DFT results

When an isolated Bi atom adsorbed at the B-type ledge of Hf(0001) (triangular microfacet geometry) is calculated with DFT-PBEsol, the minimum Hf distance at the step's foot is 3.06 Å and the Hirshfeld spin moment, absolute value, at the step's foot is 0.00 μ_B.